{"formula": "orthorhombic TiHf2NbC4", "sg": "Pmm2", "case": "on the lattice of TiTa2NbC4", "xc": "r2SCAN", "average nearest-neighbor distance [Å]": 2.192, "mean distance between the hafnium site and the 6 closest atoms [Å]": 2.241}